r²SCAN gives CsDyMo2O8 (P2/c) a single-crystal elastic constant C46 of 4.1 GPa. r2SCAN+rVV10 gives Li4RaBi2 (R-3m) a calculated direct band gap of 0.91 eV and a calculated E_g (with SOC) of 0.18 eV.